Simulation summary

When Cs2CuF6K double perovskite (-2.4% (111) biaxial strain) is calculated with WC, the atomic volume is 16.9 A^3/atom.

When tetragonal NiPt2Ru3 in P4/mmm, #123 ((100) biaxial strain, ε∥ = +1.5%, ε⊥ = 0) is calculated with r²SCAN (remark: without LO-TO splitting), the highest optical phonon frequency at Γ is 228 cm-1.

When Ni4CuAgAl6 in C2/m (on the lattice of Ti4CuAgAl6) is calculated with LDA, the density of states N(E) averaged over approximately EF ± 0.4 eV is 0.465 states/eV per atom.

When tetragonal N3Y2Zr in I4/mmm, #139 is calculated with WC, the density of states N(E) averaged over approximately EF ± 0.2 eV is 0.190 states/eV per atom.

We ran TM on trigonal Pd2Tl3 in P-3m1, #164 ((10-10) biaxial strain, ε∥ = -2.4%, ε⊥ = 0) and found that its calculated energy gap is 0.00 eV.

We ran GGA-PBEsol on tetragonal CaO2PbS in P4mm, #99 and found that its density of states N(E) averaged over approximately EF ± 0.2 eV is 0.187 states/eV per atom.

We ran r²SCAN on cubic CMn3Pd in Pm-3m, #221 (remark: not the ground state; without LO-TO splitting) and found that its highest optical phonon frequency at Γ is 549 cm-1.

We ran LDA on PbSn2Te2Se in C2 (remark: doubtful: it includes the strain energy of another functional's geometry) and found that its ΔH_mix relative to PbSn2Te3 (Immm) and PbSn2Se3 (Immm) is 13.75 meV atom⁻¹.

When trigonal CdPb2Se2Te in P-3m1, #164 is calculated with PET-MAD-S 1.6 (machine-learned potential), the bulk elastic modulus is 49 GPa.

When monoclinic SSe3Zr2 in Pm, #6 is calculated with rVV10, the atomic volume is 25.4 A^3/atom.

When rhombohedral HHfIO in R-3m, #166 is calculated with HSE06+D3(BJ), the calculated minimum direct band gap is 3.531 eV, the hole effective mass (harmonic mean over directions) is 0.451 m0, the arithmetic mean of the Voigt and Reuss shear moduli is 35.51 GPa, the E_VRH is 90.11 GPa, the elastic stiffness constant C11 is 193.6 GPa and the elastic stiffness constant C12 is 61.68 GPa.

When orthorhombic Mo3Te8W in Imm2, #44 is calculated with rVV10, the atomic volume is 26.6 A^3/atom.

When ScSbS3 in R3c is calculated with BLYP, the atomic volume is 25.5 A^3/atom.

We ran MS-B86bl on Zr2AgAl in P4/mmm (+1.5% uniaxial strain along [110]) (remark: doubtful: the average over energy may be far from the value at the Fermi level itself, and can even change the other way) and found that its density of states N(E) averaged over approximately EF ± 0.2 eV is 0.802 states/eV per atom.

We ran vdW-DF-cx on Nb2H in C222 and found that its density of states N(E) averaged over approximately EF ± 0.2 eV is 0.602 states/eV per atom, its Fermi velocity averaged over the Fermi surface is 4.912 10⁵ m/s, its intraband plasma frequency ωp (isotropic average) is 6.163 eV and its product of resistivity and electron mean free path, averaged over directions is 8.094 10⁻¹⁶ Ω m².

When triclinic CdMg2S2Se4Zn3 in P1, #1 is calculated with r2SCAN+SOC, the electron effective mass is 0.18 m0.